Computed values

Q: What does PBEsol+DMFT give for the Ta-W-Ru compound Ta<sub>2</sub>WRu in Fm-3m?
A: The largest paramagnetic-state d-shell local moment at long times is 0.045 Bohr magnetons, the maximum equal-time d-shell moment is 1.506 Bohr magnetons and the quasiparticle mass enhancement is 1.035.

Q: What does PBEsol+DMFT give for lithium manganese(III) oxide in P2/c?
A: The largest paramagnetic-state d-shell local moment at long times is 3.858 Bohr magnetons and the maximum equal-time d-shell moment is 3.941 Bohr magnetons.

Task: estimate the PBEsol+DMFT result for hafnium niobium vanadium carbide (HfNb<sub>2</sub>VC<sub>4</sub>) in P4/mmm.
Answer: largest paramagnetic-state d-shell local moment at long times 0.361 Bohr magnetons, maximum equal-time d-shell moment 1.816 Bohr magnetons and quasiparticle mass enhancement 1.216

Task: estimate the PBEsol+DMFT result for Ta4NbN5 in P-6m2.
Answer: largest paramagnetic-state d-shell local moment at long times 0.043 Bohr magnetons, maximum equal-time d-shell moment 1.572 Bohr magnetons and quasiparticle mass enhancement 1.024

Q: What does PBEsol+DMFT give for the In-Zr-Pd compound InZrPd<sub>2</sub> in P4/mmm?
A: The largest paramagnetic-state d-shell local moment at long times is 0.014 Bohr magnetons, the maximum equal-time d-shell moment is 0.771 Bohr magnetons and the quasiparticle mass enhancement is 1.012.

Task: estimate the PBEsol+DMFT result for W<sub>3</sub>V<sub>2</sub>C<sub>2</sub>N<sub>3</sub> in P-6m2.
Answer: largest paramagnetic-state d-shell local moment at long times 0.076 Bohr magnetons, maximum equal-time d-shell moment 1.714 Bohr magnetons and quasiparticle mass enhancement 1.077

Task: estimate the PBEsol+DMFT result for manganese rhodium bismuth antimonide (Mn<sub>2</sub>Rh<sub>2</sub>BiSb) in P-4m2.
Answer: largest paramagnetic-state d-shell local moment at long times 3.862 Bohr magnetons and maximum equal-time d-shell moment 3.968 Bohr magnetons

Task: estimate the PBEsol+DMFT result for nickel tin germanide (NiSnGe) in F-43m.
Answer: largest paramagnetic-state d-shell local moment at long times 0.044 Bohr magnetons, maximum equal-time d-shell moment 0.969 Bohr magnetons and quasiparticle mass enhancement 1.120

Task: estimate the PBEsol+DMFT result for the Pd-Ni-Ga compound PdNi<sub>2</sub>Ga in P4/mmm.
Answer: largest paramagnetic-state d-shell local moment at long times 0.268 Bohr magnetons, maximum equal-time d-shell moment 1.020 Bohr magnetons and quasiparticle mass enhancement 1.984

Task: estimate the PBEsol+DMFT result for B2 CoAl in Pm-3m.
Answer: largest paramagnetic-state d-shell local moment at long times 0.153 Bohr magnetons, maximum equal-time d-shell moment 1.313 Bohr magnetons and quasiparticle mass enhancement 1.377

Q: What does PBEsol+DMFT give for HfV2N in P4/nmm?
A: The largest paramagnetic-state d-shell local moment at long times is 0.438 Bohr magnetons, the maximum equal-time d-shell moment is 1.933 Bohr magnetons and the quasiparticle mass enhancement is 1.348.

Q: What does PBEsol+DMFT give for the Ca-Ni-Al compound CaNi<sub>3</sub>Al<sub>2</sub> in P6/mmm?
A: The largest paramagnetic-state d-shell local moment at long times is 0.037 Bohr magnetons, the maximum equal-time d-shell moment is 0.941 Bohr magnetons and the quasiparticle mass enhancement is 1.171.